DFT results

crystal, space group, method, longest Mn bond length in the first coordination shell [Å]
MnAu5, No. 59, PBEsol, 2.947